Simulation summary

According to r2SCAN, Cs2KPdCl5F (Cm) (remark: doubtful: two programs disagree under PBEsol) has a mean distance from the Cs site to its first shell of neighbours of 3.375 Å.